compound  space group  theory  reflectivity at 450 nm [%]  reflectivity at 550 nm [%]  reflectivity at 633 nm [%]  reflectivity at 650 nm [%]
Al2W  Cmcm  r2SCAN  49  45  45  45
Pd5Pt6Sb  Immm  r2SCAN  62  67  71  71
IrNi2Zr5  I4/mcm  r2SCAN  52  55  58  58
CaGa2PdPt  P4/nmm  r2SCAN  57  67  67  68